crystal & symmetry & functional & reflectance (450 nm) [%] & reflectance (550 nm) [%] & reflectance (633 nm) [%] & reflectance (650 nm) [%] \\
\hline
monoclinic Sc₆P₅Se & C2/m & r2SCAN & 38 & 40 & 38 & 37 \\